Simulation summary

[ωB97M-V/SMD//B3LYP-D4] the aqueous cleavage of the Ge-Se bond of GeH2(OH)-SeGeH3 (a cluster model of GeSe) by acid hydrolysis with H3O⁺, 3 further explicit waters, etchant at 1 mol/L, associative path (remark: this method missed its lab check; probably too high, as the hydronium must stay beside the bond): in vacuo electronic energy contribution to the free energy of activation at 25 °C = 34.0 kJ/mol, implicit solvation term in ΔG‡ (25 °C) = 2.5 kJ/mol, zero-point correction to the Gibbs free energy barrier at 25 °C = 3.6 kJ/mol, thermal enthalpy correction to ΔG‡ (excluding ZPE) at 25 °C = -3.5 kJ/mol, entropic component of the activation free energy (−TΔS, 25 °C) = 63.1 kJ/mol
[ωB97M-V/SMD//B3LYP-D4] aqueous cleavage of the Ge-N bond of Ge(OH)3-NHGeH3 (a cluster model of germanium oxynitride) by H2O2 (keeping its O-O bond), 3 added explicit waters, c(etchant) = 1 mol/L, along the associative path (remark: this method missed its lab check): in vacuo electronic energy contribution to the free energy of activation at 25 °C = 69.5 kJ/mol, implicit solvation term in ΔG‡ (25 °C) = -7.1 kJ/mol, zero-point correction to the Gibbs free energy barrier at 25 °C = -15.8 kJ/mol, thermal enthalpy correction to ΔG‡ (excluding ZPE) at 25 °C = -4.3 kJ/mol, entropic component of the activation free energy (−TΔS, 25 °C) = 11.0 kJ/mol
[ωB97M-V/SMD//B3LYP-D4] HF₂⁻ cleavage of Si-C in SiF₃-C₆H₅(aq), a cluster model of a low-κ film as made or after plasma, 3 added explicit waters, c(etchant) = 1 mol/L, along the associative path (remark: this method missed its lab check): in vacuo electronic energy contribution to the free energy of activation at 25 °C = 178.4 kJ/mol, implicit solvation term in ΔG‡ (25 °C) = -87.9 kJ/mol, zero-point correction to the Gibbs free energy barrier at 25 °C = -9.4 kJ/mol, thermal enthalpy correction to ΔG‡ (excluding ZPE) at 25 °C = -2.3 kJ/mol, entropic component of the activation free energy (−TΔS, 25 °C) = 6.7 kJ/mol
[ωB97M-V/SMD//B3LYP-D4] aqueous-phase ring-opening Si–O cleavage by H₃PO₄ at the Si(OH)₂-O linkage of Si(OH)₂O(SiH₂O) (a cluster model of strained SiO₂), 3 added explicit waters, c(etchant) = 1 mol/L, along the associative path (remark: this method missed its lab check): in vacuo electronic energy contribution to the free energy of activation at 25 °C = -154.4 kJ/mol, implicit solvation term in ΔG‡ (25 °C) = 108.9 kJ/mol, zero-point correction to the Gibbs free energy barrier at 25 °C = 10.5 kJ/mol, thermal enthalpy correction to ΔG‡ (excluding ZPE) at 25 °C = -4.2 kJ/mol, entropic component of the activation free energy (−TΔS, 25 °C) = 63.0 kJ/mol
[ωB97M-V/SMD//B3LYP-D4] hydrolysis of the Si–O bond of Si(CH₃)₃-OH (a low-k organosilicate cluster model) in aqueous solution, microsolvated by 3 additional waters, in pure water, direct adduct-free channel (remark: this method missed its lab check): in vacuo electronic energy contribution to the free energy of activation at 25 °C = 123.2 kJ/mol, implicit solvation term in ΔG‡ (25 °C) = -16.0 kJ/mol, zero-point correction to the Gibbs free energy barrier at 25 °C = 1.7 kJ/mol, thermal enthalpy correction to ΔG‡ (excluding ZPE) at 25 °C = -3.6 kJ/mol, entropic component of the activation free energy (−TΔS, 25 °C) = 49.9 kJ/mol
[ωB97M-V/SMD//B3LYP-D4] HF₂⁻ cleavage of Si-C in Si(OH)₃-CH₂F(aq), a cluster model of a low-κ film as made or after plasma, 3 added explicit waters, c(etchant) = 1 mol/L, along the associative path (remark: this method missed its lab check; B3LYP-D4 and ωB97M-V disagree, so the saddle may be misplaced): in vacuo electronic energy contribution to the free energy of activation at 25 °C = 10.1 kJ/mol, implicit solvation term in ΔG‡ (25 °C) = 62.4 kJ/mol, zero-point correction to the Gibbs free energy barrier at 25 °C = 4.4 kJ/mol, thermal enthalpy correction to ΔG‡ (excluding ZPE) at 25 °C = 1.9 kJ/mol, entropic component of the activation free energy (−TΔS, 25 °C) = 49.0 kJ/mol
[ωB97M-V/SMD//B3LYP-D4] Ge–Si bond scission in Ge(SiH₃)₃-SiH₃, a molecular model of SiGe, via acidic hydrolysis with H₃O⁺ in water, 1 M etchant, +3 explicit H2O, dissociative route (remark: this method missed its lab check; ωB97M-V's barriers for Ge and SiGe are far above those from measured etch rates): in vacuo electronic energy contribution to the free energy of activation at 25 °C = 107.2 kJ/mol, implicit solvation term in ΔG‡ (25 °C) = 56.0 kJ/mol, zero-point correction to the Gibbs free energy barrier at 25 °C = -4.5 kJ/mol, thermal enthalpy correction to ΔG‡ (excluding ZPE) at 25 °C = -0.1 kJ/mol, entropic component of the activation free energy (−TΔS, 25 °C) = 53.2 kJ/mol
[ωB97M-V/SMD//B3LYP-D4] Si–O bond cleavage in Si(OSiH₃)F₂-OSiH₃ (a cluster model of SiO₂) by F⁻ in aqueous solution, 2 added explicit waters, c(etchant) = 1 mol/L, along the associative path (remark: this method missed its lab check): in vacuo electronic energy contribution to the free energy of activation at 25 °C = 107.8 kJ/mol, implicit solvation term in ΔG‡ (25 °C) = -46.6 kJ/mol, zero-point correction to the Gibbs free energy barrier at 25 °C = -8.3 kJ/mol, thermal enthalpy correction to ΔG‡ (excluding ZPE) at 25 °C = -7.8 kJ/mol, entropic component of the activation free energy (−TΔS, 25 °C) = 19.7 kJ/mol
[ωB97M-V/SMD//B3LYP-D4] wet-etch step in which aqueous OH⁻ cleaves Si(OH)₃-F at the Si-F bond, 1 additional explicit water molecule(s), etchant 1 mol/L, associative pathway (remark: this method missed its lab check; with so few waters the barrier may be far off): in vacuo electronic energy contribution to the free energy of activation at 25 °C = 13.3 kJ/mol, implicit solvation term in ΔG‡ (25 °C) = 31.6 kJ/mol, zero-point correction to the Gibbs free energy barrier at 25 °C = -3.6 kJ/mol, thermal enthalpy correction to ΔG‡ (excluding ZPE) at 25 °C = -3.2 kJ/mol, entropic component of the activation free energy (−TΔS, 25 °C) = 7.6 kJ/mol
[ωB97M-V/SMD//B3LYP-D4] Si–Ge bond oxidation by aqueous H₂O₂/NH₃ in the Si(OH)₃-GeH₃ cluster model of SiGe, 3 additional explicit water molecules, 1 M preassociated etchant, stepwise oxidation (remark: this method missed its lab check; ωB97M-V's barriers for Ge and SiGe are far above those from measured etch rates): in vacuo electronic energy contribution to the free energy of activation at 25 °C = -3.2 kJ/mol, implicit solvation term in ΔG‡ (25 °C) = -17.7 kJ/mol, zero-point correction to the Gibbs free energy barrier at 25 °C = 15.2 kJ/mol, thermal enthalpy correction to ΔG‡ (excluding ZPE) at 25 °C = -4.2 kJ/mol, entropic component of the activation free energy (−TΔS, 25 °C) = 65.5 kJ/mol
[ωB97M-V/SMD//B3LYP-D4] reaction of HF with the zirconium silicate model compound ZrF₃-OSi(OH)₃ to break the Zr–O bond under aqueous conditions, 3 additional explicit H₂O, etchant at 1 mol L⁻¹, path starting with binding of the new group at the metal center (remark: this method missed its lab check; the metal has fewer neighbors than in many solids, so may react far more easily than its film; the metal may hold too few waters; ωB97M-V's barriers on metals are below measured ones; forms with a further bridge, which can be much lower, were left out): in vacuo electronic energy contribution to the free energy of activation at 25 °C = 90.9 kJ/mol, implicit solvation term in ΔG‡ (25 °C) = -62.0 kJ/mol, zero-point correction to the Gibbs free energy barrier at 25 °C = 1.1 kJ/mol, thermal enthalpy correction to ΔG‡ (excluding ZPE) at 25 °C = -0.1 kJ/mol, entropic component of the activation free energy (−TΔS, 25 °C) = 1.0 kJ/mol
[ωB97M-V/SMD//B3LYP-D4] Ti–O bond scission in Ti(OH)₃-OTi(OH)₃, a molecular model of TiO₂, via acidic hydrolysis with H₃O⁺ in water, microsolvated by 2 additional H2O, c(etchant) = 1 mol/L, bond hydrolysis (remark: this method missed its lab check; the metal has fewer neighbors than in many solids, so may react far more easily than its film; the metal may hold too few waters; ωB97M-V's barriers on metals are below measured ones; forms with a further bridge, which can be much lower, were left out): in vacuo electronic energy contribution to the free energy of activation at 25 °C = 21.3 kJ/mol, implicit solvation term in ΔG‡ (25 °C) = 15.3 kJ/mol, zero-point correction to the Gibbs free energy barrier at 25 °C = -6.3 kJ/mol, thermal enthalpy correction to ΔG‡ (excluding ZPE) at 25 °C = -1.2 kJ/mol, entropic component of the activation free energy (−TΔS, 25 °C) = 2.7 kJ/mol
[ωB97M-V/SMD//B3LYP-D4] cleavage of the In–N bond by aqueous HF₂⁻ in the In(OH)₂(H₂O)-NHIn(OH)₂(H₂O) cluster model of InN, 3 additional explicit H₂O, etchant at 1 mol L⁻¹, path starting with binding of the new group at the metal center (remark: this method missed its lab check; the metal has fewer neighbors than in many solids, so may react far more easily than its film; the metal may hold too few waters; ωB97M-V's barriers on metals are below measured ones; forms with a further bridge, which can be much lower, were left out): in vacuo electronic energy contribution to the free energy of activation at 25 °C = 85.0 kJ/mol, implicit solvation term in ΔG‡ (25 °C) = -13.0 kJ/mol, zero-point correction to the Gibbs free energy barrier at 25 °C = -10.4 kJ/mol, thermal enthalpy correction to ΔG‡ (excluding ZPE) at 25 °C = 0.9 kJ/mol, entropic component of the activation free energy (−TΔS, 25 °C) = -1.9 kJ/mol
[ωB97M-V/SMD//B3LYP-D4] the aqueous oxidation of the Si-Si bond of SiH-Si at a corner of a ten-atom cage cut from silicon and capped with H, as on a (111) face (a cluster model of silicon) by H2O2 with HF, 3 further explicit waters, etchant at 1 mol/L, its parts already together, one-step oxidation (remark: this method missed its lab check): in vacuo electronic energy contribution to the free energy of activation at 25 °C = 97.1 kJ/mol, implicit solvation term in ΔG‡ (25 °C) = -10.8 kJ/mol, zero-point correction to the Gibbs free energy barrier at 25 °C = -5.1 kJ/mol, thermal enthalpy correction to ΔG‡ (excluding ZPE) at 25 °C = 1.8 kJ/mol, entropic component of the activation free energy (−TΔS, 25 °C) = 50.2 kJ/mol
[ωB97M-V/SMD//B3LYP-D4] HF-mediated Si–N bond cleavage in the Si(NH₂)₂(OH)-NHSiH₃ cluster model of SiN_x in water, 2 added explicit waters, c(etchant) = 1 mol/L, along the associative path (remark: this method missed its lab check; probably overstates the barrier, as another protonated group would leave first; a deeper minimum may come first, from which it would be higher; ωB97M-V's Si-N barriers are far below those from measured etch rates): in vacuo electronic energy contribution to the free energy of activation at 25 °C = 69.4 kJ/mol, implicit solvation term in ΔG‡ (25 °C) = -18.7 kJ/mol, zero-point correction to the Gibbs free energy barrier at 25 °C = -7.1 kJ/mol, thermal enthalpy correction to ΔG‡ (excluding ZPE) at 25 °C = -5.2 kJ/mol, entropic component of the activation free energy (−TΔS, 25 °C) = 11.3 kJ/mol
[ωB97M-V/SMD//B3LYP-D4] Si-O bond-breaking step in wet etching of low-k SiCOH (modeled by the Si(CH₃)(OH)₂-OSiH₃ cluster) by HF in water, 6 added explicit waters, c(etchant) = 1 mol/L, along the associative path (remark: this method missed its lab check): in vacuo electronic energy contribution to the free energy of activation at 25 °C = -27.5 kJ/mol, implicit solvation term in ΔG‡ (25 °C) = 16.3 kJ/mol, zero-point correction to the Gibbs free energy barrier at 25 °C = 15.2 kJ/mol, thermal enthalpy correction to ΔG‡ (excluding ZPE) at 25 °C = -3.6 kJ/mol, entropic component of the activation free energy (−TΔS, 25 °C) = 61.9 kJ/mol